formula & symmetry & theory & result \\
\hline
Li2RhF6 & P42/mnm & r²SCAN & hole mass (in the ab plane) 5.1 m_e \\
RbC6HO4Cl2·2H2O & P21/c & r2SCAN+rVV10 & electron mass (along b) 1.1 m_e \\
Ru-Ir-Zn-Ga compound RuIrZnGa & F-43m & r²SCAN & reflectance (450 nm) 41 %; reflectance (550 nm) 36 %; reflectance (633 nm) 39 %; reflectance (650 nm) 45 % \\
scandium zirconium nitride Sc5ZrN4 & C2/m & r²SCAN & colour CIELAB (L*) 72; colour CIELAB (a*) -1; colour CIELAB (b*) 20; colour CIELAB (C*) 20 \\
ScPtSn & P-62m & r²SCAN & states at the Fermi level 0.32 per eV per atom \\
Sr2PdIrO6 & C2/m & r²SCAN & mean Bader basin volume (Sr) 16.0 Å³; mean Bader basin volume (Pd) 16.5 Å³; mean Bader basin volume (Ir) 10.8 Å³; mean Bader basin volume (O) 12.6 Å³ \\
CaLaCrTiO6 & Pc & r2SCAN+U & shear modulus 103 GPa; Young's modulus 262 GPa; Poisson ratio 0.27; density 5.40 g/cm³; hydrostatic bulk modulus 190 GPa; universal anisotropy index 0.04 \\
Ti3TeSe6 & P-3m1 & r2SCAN+rVV10 & field gradient Vzz (Te) -76.6 ×10²¹ V/m²; field gradient's asymmetry (Te) 0.00 \\